Calculated properties

According to rev-vdW-DF2, AlBrI<sub>2</sub> adsorbed on an aluminum-terminated γ-TiAl(110) slab (remark: some starts fell apart, so it may be short-lived) has a shortest bond from adsorbate Al to surface Ti of 2.67 Å, a shortest bond from adsorbate Al to surface Al of 2.80 Å, a shortest bond from adsorbate Br to surface Al of 2.54 Å, a shortest bond from adsorbate I to surface Al of 2.90 Å, a Al-Br bond length within the adsorbate of 2.58 Å and a longest Al-I bond length within the adsorbate of 2.73 Å.

According to rev-vdW-DF2, Al(CH<sub>3</sub>)F(ads) on Al<sub>3</sub>Ti(110) with Al termination has a shortest bond from adsorbate Al to surface Ti of 2.69 Å, a shortest bond from adsorbate Al to surface Al of 2.81 Å, a shortest bond from adsorbate F to surface Al of 1.88 Å, a Al-C bond length within the adsorbate of 1.97 Å, a C-H bond length within the adsorbate of 1.10 Å and a Al-F bond length within the adsorbate of 1.89 Å.